Simulation summary

| compound | symmetry | theory | remark | energy of mixing from PdAgO2 and NiAgO2 in the P2/m structure [meV/atom] |
|---|---|---|---|---|
| NiPdAg2O4 | P2/m | HSE | doubtful: the cell and its end members may not have kept one structure | 1.736 |